DFT results

crystal	space group	system	theory	remark	static dielectric constant ε_0	experiment
orthorhombic Ag3VS2Se2	Cmm2	-	r2SCAN meta-GGA	doubtful	6.2	-
rhombohedral GaAsO3	R3m	-	r²SCAN+D3(BJ)-ATM	-	9.2	-
ZnAl2O4 spinel	Fd-3m	-2.25% uniaxial strain along [111]	r2SCAN meta-GGA	-	8.4	unstrained ZnAl2O4 (spinel, Fd-3m): static permittivity = 8.5 (ceramic, at microwave frequency)
tetragonal Li6SbAs	P4/nmm	(2+2) SL	DFT (PBEsol)	doubtful	21.5	-
tetragonal NaLiCdTiO4	I-4	-	DFT (PBEsol)	-	8.1	-
PbCl2	P21/m	-	r2SCAN meta-GGA	-	19.5	PbCl2 (Pnma): static permittivity = 33.5 (273 K, 0.5-3 MHz)
orthorhombic K2PdF3Cl	Amm2	-	r²SCAN+D3(BJ)-ATM	-	5.1	-
LiNb3O8	Cm	at 4 GPa	DFT (PBEsol)	-	26.2	LiNb3O8 (P21/c) at ambient pressure: static permittivity = 34
rhombohedral Na2SrGeCl6	R3	fixed Ag2SrGeCl6 cell	DFT (PBEsol)	-	10.0	-
orthorhombic CaSiPAs	I212121	-	DFT (PBEsol)	doubtful	24.0	-
rhombohedral NaIrS2	R3m	-	r2SCAN meta-GGA	-	11.6	-
cubic Na3TeF	Pm-3m	uniaxial strain ∥ [111]: +3.6%, transverse dimensions constant	r²SCAN+D4	-	10.4	-
monoclinic CsSnH2Br	Cm	-	r2SCAN meta-GGA	-	11.2	-
MgBeGe2As4	I-4	on the lattice of MgBeGe2P4	DFT (PBEsol)	doubtful	14.1	-
ZnGa2O4 spinel	-	under uniaxial strain of -1% in the [111] direction	r²SCAN+D3(BJ)-ATM	-	10.3	ZnGa2O4 (spinel, Fd-3m): static permittivity = 9.8 (at 9 GHz, depends on ceramic density)
tetragonal Mg2SnSiN4	I-42m	at p = 8 GPa	DFT (PBEsol)	-	9.0	-